First-principles data

At the r2SCAN meta-GGA level, barium calcium magnesium arsenide (BaCaMg4As4) (space group Cmmm, #65) (remark: doubtful) shows a hole mass (harmonic mean over directions) of 0.450 m_e.

According to r2SCAN+rVV10, Sn4Hg2S3Te3 (space group Pm, #6) (under 1 GPa) has a hole mass (harmonic mean over directions) of 0.368 m_e.

According to r2SCAN+rVV10, Sn2ZrSSe5 (space group P3m1, #156) (remark: doubtful) has a hole mass (harmonic mean over directions) of 1.632 m_e.

According to HSE06+D3, C2H6Cd (space group P21/c, #14) ([010]–[100] shear strain: +2.25%) (remark: doubtful) has a hole mass (harmonic mean over directions) of 1.344 m_e.

According to rVV10, C16H11ClO (space group P1, #1) (-0.5% isotropic strain within the (001) plane) has a hole mass (harmonic mean over directions) of 2.488 m_e, an energy relative to the unstrained cell of 0.038 meV/atom and a mean in-plane stress, positive in tension of -0.123 GPa.

According to DFT (PBEsol), Cu2MnHfS4 (space group Fmm2) has a hole mass (harmonic mean over directions) of 1.099 m_e, a shear modulus (Hill average) of 15.19 GPa, a Young's modulus (Hill average) of 42.87 GPa, a highest zone-centre vibration of the computed cell of 367.7 cm⁻¹, a largest spin moment on one atom of 3.940 μB and a Poisson's ratio (Hill average) of 0.411.

According to r2SCAN meta-GGA, PbCdSe2 (space group P3m1) (remark: doubtful) has a hole mass (harmonic mean over directions) of 0.639 m_e.

According to rVV10, C14H8Fe2N6O4S4 (space group P-1, #2) (under 4 GPa) (remark: doubtful) has a hole mass (harmonic mean over directions) of 2.088 m_e.

According to r2SCAN+D3(BJ), C8H12N4 (space group P-1) (-1.2% uniaxial strain along [001]) (remark: doubtful) has a hole mass (harmonic mean over directions) of 7.794 m_e.

At the DFT (PBEsol) level, SiO2 (space group P6322, #182) (uniaxial [1-100] strain of -3%, laterally clamped) (remark: doubtful) shows a hole mass (harmonic mean over directions) of 1.963 m_e.

At the DFT (PBEsol) level, Ag4SiCS6 (space group Pm, #6) (remark: doubtful: the gap is so narrow that the bands may be inverted) shows a hole mass (harmonic mean over directions) of 0.519 m_e.

According to DFT (PBEsol), Pb7SnTe8 (space group Fm-3m) (remark: doubtful: the gap is so narrow that the bands may be inverted) has a hole mass (harmonic mean over directions) of 0.055 m_e.

At the DFT (PBEsol) level, Li3BiO4 (space group P2/c) (remark: doubtful) shows a hole mass (harmonic mean over directions) of 1.783 m_e.

At the GLLB-SC level, sodium copper vanadium sulfide (NaCu2VS4) (space group P-42m, #111) (+1.2% strain applied along the [110] axis) (remark: doubtful) shows a hole mass (harmonic mean over directions) of 0.832 m_e.

At the DFT (PBEsol) level, K4AuCuAsP (space group Cm, #8) shows a hole mass (harmonic mean over directions) of 1.670 m_e.

According to PBEsol+D3, SrAsH (space group R3m) (+1.5% biaxial strain in the (0001) plane, other dimensions held) has a hole mass (harmonic mean over directions) of 0.231 m_e, an energy relative to the unstrained cell of 2.402 meV/atom and a mean in-plane stress, positive in tension of 1.336 GPa.